Crystal, Symmetry, Case, Functional, Remark, Result
Fe5RuPd4, Cmmm, -, PBEsol, -, longest Fe–neighbour distance in the first coordination sphere 2.703 Å
Fe7Pt, Cmmm, -, PBEsol, -, longest Fe–neighbour distance in the first coordination sphere 3.008 Å
FeHf5, C2/m, +0.5% uniaxial strain along [001], r²SCAN, -, longest Fe–neighbour distance in the first coordination sphere 2.552 Å
β-FeBiO3, -, at 6 GPa, r²SCAN, not the ground state, longest Fe–neighbour distance in the first coordination sphere 2.029 Å; (V − V0)/V0 -3.072 %